Simulation summary

crystal, space group, case, functional, remark, result
a-SiO2 with OH coverage of 4.1 nm⁻², -, "F atom (in FN; bonded to N; accepting an H bond from O) of reacted NF3 (split into FNO (with O from the slab, with no bond to the surface) and 2 × F (on Si)), adsorbed at a surface density of 0.69 × 10¹⁴ per cm²", r2SCAN on r2SCAN+rVV10 geometries, "one small patch, and a learned potential made the glass; the surface is metastable, as it has a lower form; other products may be lower", Bader charge of F (ground state) -0.47 e
Zn/Ta co-substituted wurtzite GaN with cation-site fractions of 8.33% Zn and 4.17% Ta, -, "fully relaxed, single Ga42Zn4Ta2N48 SQS, single domain", r2SCAN+rVV10, this method missed its lab check, "piezoelectric constant d33 3.2 pm/V; piezoelectric constant d31 -1.6 pm/V; piezoelectric constant d15 -3.2 pm/V; piezoelectric constant d33,f of a clamped film (along c) 2.32 pm/V"
the gas-phase reaction AsH2(iPr) → AsH2 + iPr, -, -, a collision-limit estimate on r2SCAN-D4//PBE0-D3(BJ), not checked against measurements, log10 of an upper bound on the high-pressure rate constant in s⁻¹ (200 °C) -5.2; log10 of an upper bound on the high-pressure rate constant in s⁻¹ (300 °C) -1.0; log10 of an upper bound on the high-pressure rate constant in s⁻¹ (400 °C) 1.9
"o-HfO2 (Pca2₁, polar)", -, "(011) thin film, -3% biaxial misfit strain, collective polarization reversal passing through the tetragonal structure", r²SCAN, not checked against measurements, switching barrier 67.6 meV per formula unit; spontaneous polarization (half the charge switched along c) 58.3 μC/cm²
β-Ga2O3, C2/m, "interstitial Cr, with the pure elements as reservoirs", r2SCAN with HSE06 band edges, a lower state may be missing; an unsure finite-size correction; not checked against measurements, formation energy with Fermi level in mid gap -0.71 eV; most stable charge with Fermi level in mid gap 3 e
N + Br system (two neutral atoms in free space), -, "lowest electronic state found, relative to the separated-atom limit", scalar-relativistic Hartree-Fock, not checked against measurements, interaction energy (0.9 Å apart) 70.28 eV; interaction energy (1 Å apart) 41.14 eV; interaction energy (1.1 Å apart) 23.55 eV; interaction energy (1.2 Å apart) 13.11 eV; interaction energy (1.3 Å apart) 6.996 eV; interaction energy (1.4 Å apart) 3.468 eV
S vacancy near the interface of amorphous HfO2 on single-layer MoS2, -, "1.5 Å into the monolayer MoS2 from interface 1, total charge +1, reaction: H in the S vacancy → the vacancy + H on a nearby anion", HSE06+D3(BJ), one path at one site in one model; the products have a lower arrangement; not checked against measurements, reverse barrier 2.86 eV; reaction energy (final less initial state) -1.32 eV
otherwise Cl-covered Si(001)-2×1, -, "reaction C2H4(g) → C2H4* (addition to dangling bonds; one C atom bonds to each site) at the two atoms of one dimer (bare Si and bare Si), 2.36 nm² cell", HSE06-D3(BJ)//r2SCAN+rVV10, r2SCAN+rVV10 missed its lab check on barriers, activation barrier (from the adsorbed state) 0.06 eV; transition-state energy (relative to the separated reactants) -0.96 eV; reverse barrier 1.72 eV
(110) surface of molybdenum with a 2×1 superstructure of oxygen in threefold hollows at half-monolayer coverage, -, "surface Mo atom (bonded to H, O and 10 Mo; 1.1 Å below the adsorbate-free surface's top heavy atom; one of 2 alike) beside intact adsorbed trisilylamine, adsorbed at a surface density of 0.89 × 10¹⁴ per cm²", r2SCAN on r2SCAN+rVV10 geometries, "at best metastable, as a reacted form is lower", "Bader charge of Mo (ground state) 0.41 e; Bader charge of Mo (with the core hole, counting its charge) -0.03 e"
gas-phase fragmentation of GaH2(NiPr2)⁺ to H⁺ and neutral GaH(NiPr2), -, -, ωB97M-V//ωB97X-D3(BJ), not checked against measurements, dissociation energy at 0 K 9.50 eV
a-Si3N4 with an areal density of 4.3 per nm² for NH2 and 4.3 per nm² for NH, -, "reaction N-H* + SiMe2(tBu)(NMe2) → N-SiMe2(tBu)* + HNMe2 (SiMe2(tBu)(NMe2) = (tert-butyl)(dimethylamino)dimethylsilane), 1.16 nm² supercell", r2SCAN+rVV10, one patch of a glass that a learned potential made; the slab has a lower form, Bader charge of the reacting H atom at the transition state 0.50 e; Bader charge of the reacting Si atom at the transition state 2.92 e
Co at the fcc Cu Σ5 (210)[001] symmetric tilt GB, -, "solute on the most highly compressed Cu site, 0.86 nm² of boundary per solute atom", r²SCAN, this method missed its lab check, segregation energy from a substitutional site in bulk Cu (negative if bound) 0.00 eV
gas-phase dissociative ionization e⁻ + AlMe2(CH2Ph) → AlMe2 + CH2Ph⁺ + 2 e⁻, -, -, B2GP-PLYP-D3(BJ)//ωB97X-D3(BJ), not checked against measurements, thermochemical threshold energy at 0 K 10.15 eV
a-In-Zn-O (In:Zn = 1:3) containing an F_i defect, -, "charge -1, as a fluoride ion, with F bonded to Zn at 2.05 Å, Zn at 2.05 Å, In at 2.19 Å", r²SCAN, a learned potential made the glass, "highest harmonic wavenumber of the defect's atoms, with the host held 361 cm-1; Bader charge of that F -0.80 e"
reactant complex of the gas-phase ligand exchange SiH3N(CH3)2 + AlH3 → SiH4 + AlH2(N(CH3)2), -, in the singlet electronic state, PBE0-D3(BJ)//ωB97X-D3(BJ), not checked against measurements, enthalpy at 298 K relative to the separated reactants -113.5 kJ/mol
the reaction HI* → H* + I* on W(110), -, -, harmonic transition-state theory on rev-vdW-DF2, this method missed its lab check on barriers; the saddle is mainly another motion than the bond's breaking, "log10 of the forward rate constant in s⁻¹ (200 °C) 12.6; log10 of the forward rate constant in s⁻¹ (300 °C) 12.6; log10 of the forward rate constant in s⁻¹ (400 °C) 12.6; log10 of the backward rate constant in s⁻¹ (300 °C, per site at unit coverages) -7.7; log10 of the reaction probability per collision from the gas (300 °C) 0.0"
AlH3(N(CH3)3) on RuAl(100) terminated by aluminum, -, -, rev-vdW-DF2, -, zero-point energy change on adsorption 0.08 eV; net Bader charge on the adsorbate -0.58 e; work function change on adsorption (one adsorbate per 1.07 nm²) -1.03 eV; highest harmonic wavenumber of the adsorbate 3048 cm-1
gas-phase reaction Mo(MeCp)(CO)(NO) + Si(OH)2(OSiH3)2 → MoH(OSi(OH)(OSiH3)2)(MeCp)(CO)(NO), -, second reactant: a molecular model of a geminal silanol; surface modeled: silica, PBE0-D3(BJ)//ωB97X-D3(BJ), not checked against measurements, "activation enthalpy at 298 K (from separated reactants, singlet path) -40.2 kJ/mol"
HN(CH3)2 adsorbed on Ru(0001), -, -, rev-vdW-DF2, this method missed its lab check on binding energies, harmonic free energy of adsorption at 10 Pa (200 °C) -0.12 eV; harmonic free energy of adsorption at 10 Pa (300 °C) 0.13 eV; harmonic free energy of adsorption at 10 Pa (400 °C) 0.38 eV
bare TiN(100), -, "C atom (bonded to 2 H and 2 C; 3.2 Å above the adsorbate-free surface's top heavy atom) of intact adsorbed butanal, coverage 0.86 per nm²", r2SCAN ΔSCF on r2SCAN+rVV10 geometries, not checked against measurements; the hole is probably overscreened in this small cell, "core-level C 1s binding-energy shift (relative to C bonded to 2 H and 2 C in gaseous butanal, 1.50 and 1.52 Å from its heavy neighbours, after adding the adsorbate-free surface's work function) -3.25 eV; final-state (screening) part of the C 1s shift (relative to C bonded to 2 H and 2 C in gaseous butanal, 1.50 and 1.52 Å from its heavy neighbours, after adding the adsorbate-free surface's work function) -2.02 eV"
amorphous form of InGaZnO4, -, "O atom (bonded to 1 In and 2 Ga; 2.91 Å from the defect) at an O vacancy (charge +2; the missing O was bonded to 2 In and 1 Ga; nearest metals In at 2.3 Å, Ga at 2.9 Å, In at 3.0 Å, Ga at 3.7 Å and Ga at 3.8 Å)", HSE06 on r2SCAN geometries, such values missed their lab check; a learned potential made the glass, quadrupole coupling C_Q of ¹⁷O 6.21 MHz
AlF3 in amorphous form, -, "reaction Al(HCOO)* + F* + HCOOH(g) → Al(HCOO)2* + HF(g) at a top Al atom (originally bonded to 5 F), 1.39 nm² surface cell", RPBE//r2SCAN+rVV10, not checked against measurements; a state may be metastable; one site of one small amorphous model, reaction energy of the ligand's uptake 0.62 eV
tetragonal (P42/nmc) ZrO2 with Sc on 6.25% of the cation sites and compensating vacancies on 1.56% of the O sites, -, "clamped to the polar phase's (001) plane at -1% biaxial strain, in its own lowest orientation, one quasi-random Zr30Sc2O63 cell", r2SCAN+rVV10, this method missed its lab check, "mean static permittivity (at fixed strain) 41.2; static permittivity normal to the film (at fixed strain, with its fourfold axis in the film's plane) 53.9; lowest principal static permittivity (at fixed strain) 19.2; middle principal static permittivity (at fixed strain) 49.1; highest principal static permittivity (at fixed strain) 55.4"
fragmentation of an isolated Co(CO)2(NO)(NH3) molecule into Co(CO)2(NO)⁻ and NH3 upon electron attachment, -, -, PBE0-D3(BJ)//ωB97X-D3(BJ), not checked against measurements, thermochemical threshold energy at 0 K -0.80 eV